Calculated properties

With r2SCAN, we obtain for Hg3Te2S in C2 a directionally averaged hole effective mass (harmonic mean) of 1.007 m₀.
With PBEsol, we obtain for GaAl4N5 in Immm a directionally averaged hole effective mass (harmonic mean) of 0.670 m₀, a VRH shear modulus G of 207.3 GPa, a VRH Young's modulus of 490.3 GPa, a ν_H of 0.183 and a polycrystalline longitudinal sound velocity of 10.51 km/s.
With PBEsol, we obtain for half-Heusler IrTiAs in F4̄3m a directionally averaged hole effective mass (harmonic mean) of 0.419 m₀, a VRH shear modulus G of 66.34 GPa, a VRH Young's modulus of 177.9 GPa, a c11 of 251.5 GPa and a c12 of 154.2 GPa.
With MGGAC, we obtain for ThSe₂Cl₂ in C2/m (remark: doubtful) a directionally averaged hole effective mass (harmonic mean) of 1.290 m₀.
Calculations on In₂Mg₄AsPN₈ in Pm with PBEsol (remark: doubtful) yield a directionally averaged hole effective mass (harmonic mean) of 1.614 m₀.
Calculations on Al₂InNP₂ in Imm2 with PBEsol yield a directionally averaged hole effective mass (harmonic mean) of 0.512 m₀, a VRH shear modulus G of 48.90 GPa, a VRH Young's modulus of 126.1 GPa, a ν_H of 0.290 and an empirical-model Hv of 7.383 GPa.
Calculations on CdRb₂Cl₂Br₂ in I4/mmm with PBEsol (remark: doubtful) yield a directionally averaged hole effective mass (harmonic mean) of 1.802 m₀.
With TM, we obtain for PtCaH₄ in Immm a directionally averaged hole effective mass (harmonic mean) of 0.803 m₀.
Calculations on PbBa₂Br₃I₃ in P6̄2m with AM05 yield a directionally averaged hole effective mass (harmonic mean) of 0.781 m₀, a VRH shear modulus G of 14.45 GPa, a VRH Young's modulus of 37.39 GPa, a c11 of 49.74 GPa, a c12 of 21.22 GPa and a c13 of 22.91 GPa.
Calculations on Ca3MgS2O2 in Cmmm with mBJ yield a directionally averaged hole effective mass (harmonic mean) of 1.326 m₀.
With LDA, we obtain for a sheet of Hf3TiS4Se4 in Pm (2 layers) (remark: doubtful: the gap is so narrow that the bands may be inverted) a directionally averaged hole effective mass (harmonic mean) of 0.164 m₀.
With PBEsol, we obtain for a nanosheet of InS (indium monosulfide) (remark: doubtful) a directionally averaged hole effective mass (harmonic mean) of 3.886 m₀.
With TASK, we obtain for SnCdSCl₂ in Cmcm a directionally averaged hole effective mass (harmonic mean) of 1.689 m₀.
With PBEsol, we obtain for Fr₅BrClI₃ in Cm (remark: doubtful) a directionally averaged hole effective mass (harmonic mean) of 1.575 m₀.
Calculations on Mg₄HgCdS₄Se₂ in Pm with HSE06 yield a directionally averaged hole effective mass (harmonic mean) of 0.430 m₀.
Calculations on Cd₂MgCl₆ in C2/m with r2SCAN+D4 yield a directionally averaged hole effective mass (harmonic mean) of 1.862 m₀.